{"formula": "HfZrO4", "sg": "P-1", "case": "B on Zr's site, an ordered alloy", "xc": "r2SCAN with HSE06 band edges", "remark": "this method missed its lab check", "highest stable charge [e]": 3, "lowest stable charge [e]": -1}
{"formula": "InGaZnO₄ in a low-density amorphous state at 4.75 g/cm³", "case": "Zn atom (neighbours O at 1.96, 1.97, 1.98 and 2.01 Å; nearest metal Zn at 2.89 Å; 5.02 Å from the defect) at an O vacancy (charge +1; the missing O was bonded to 2 In and 1 Ga; nearest metals Ga at 1.9 Å, In at 2.0 Å, In at 2.5 Å, Ga at 3.3 Å and In at 3.7 Å)", "xc": "LAK on r2SCAN geometries", "remark": "not checked against measurements; a learned potential made the glass; the isotropic part lacks core polarization; this form is never the stable one in HSE06", "isotropic ⁶⁷Zn hyperfine coupling [MHz]": 10.6, "principal ⁶⁷Zn hyperfine value (smallest in size) [MHz]": 9.8, "principal ⁶⁷Zn hyperfine value (middle in size) [MHz]": 9.9, "principal ⁶⁷Zn hyperfine value (largest in size) [MHz]": 12.1}
{"formula": "gas-phase dissociative attachment (e + HNO₃ → OH + NO₂⁻)", "case": "parent molecule: nitric acid", "xc": "r2SCAN-D4//ωB97X-D3(BJ)", "remark": "not checked against measurements", "thermochemical threshold energy at 0 K [eV]": 0.10}
{"formula": "bare Cu(100)", "case": "ordered monolayer of the thiol C11H24S (R-SH → RS* + ½ H2, R = undecyl), 3.94 molecules per nm², 1 per cell", "xc": "rev-vdW-DF2", "remark": "not checked against measurements", "work function of the uncoated surface [eV]": 4.82}
{"formula": "V_O near the a-HfO₂/a-In₃GaZn₂O₈ interface", "case": "distance to interface 1 = 4.0 Å, in a-In₃GaZn₂O₈, neighbors 3 × In, 1 × Zn, E_F − E_VBM(a-In₃GaZn₂O₈) = 0, μ from the O₂ molecule", "xc": "HSE", "remark": "one site in one model; the defect moves or rebonds away from this site; not converged with the cell's size; not checked against measurements", "formation energy (charge 0) [eV]": 2.76}
{"formula": "free-standing (111) slab of polar orthorhombic (Pca21) ZrO₂ with 8 cation layers", "case": "polar axis ∥ c, double-sided H₂O adsorption at 4 per 46 Å² per face", "xc": "LDA on r2SCAN+rVV10 geometries", "remark": "not checked against measurements; includes the effect of the field from its faces' net charge", "excess energy per surface area (mean of both faces, relative to the crystal and free H2O at 0 K) [J/m²]": -0.506, "energy relative to the bulk monoclinic (P21/c) phase and free H2O at 0 K [meV per cation]": -50.3}
{"formula": "an isolated pair of neutral W and Ir atoms", "case": "lowest electronic state found, head-on collision, by centre-of-mass energy", "xc": "scalar-relativistic r2SCAN", "remark": "not checked against measurements; lacks spin-orbit coupling, which matters here", "distance of closest approach (at 1 eV) [Å]": 1.717, "distance of closest approach (at 3 eV) [Å]": 1.675, "distance of closest approach (at 10 eV) [Å]": 1.574, "distance of closest approach (at 30 eV) [Å]": 1.421, "distance of closest approach (at 100 eV) [Å]": 1.205}
{"formula": "gaseous Si(OH)(OEt)3", "case": "name: triethoxy(hydroxy)silane", "xc": "ωB97X-D3(BJ)", "zero-point energy [eV]": 6.283}
{"formula": "gaseous GeCl(thf)", "case": "name: chloro(tetrahydrofuran)germanium", "xc": "ωB97M-V//ωB97X-D3(BJ)", "remark": "not checked against measurements", "adiabatic electron affinity (the anion is in loosely held pieces) [eV]": 0.84}
{"formula": "gaseous Cu(acac)(OH2)⁺", "case": "doublet, cation of: (acetylacetonato)(aqua)copper", "xc": "ωB97X-D3(BJ)", "remark": "a structure keeps a stray imaginary mode", "zero-point energy [eV]": 3.755}
{"formula": "GaAs (gallium arsenide)", "sg": "F4̄3m, no. 216", "case": "Zn_i at the Ga-terminated core of the 90° Shockley partial, Burgers vector 1/6⟨112⟩, line along ⟨110⟩, glide plane (111), core structure: glide set, with the double-period reconstruction, one defect per 16.0 Å of line", "xc": "r²SCAN", "remark": "not checked against measurements; includes the potential of a charged line, which depends on the cell", "transition level above the bulk valence band (+2/0, at the core) [eV]": 0.64}
{"formula": "the gas-phase dissociative ionization e⁻ + AlCl2(NSi2H6) → AlCl2 + NSi2H6⁺ (rearranged) + 2 e⁻", "xc": "CCSD(T)//ωB97X-D3(BJ)", "remark": "not checked against measurements", "thermochemical threshold energy at 0 K [eV]": 10.65}